Calculated properties

Mg2AuZn in P21/m | r²SCAN | volume: 18 Å³/atom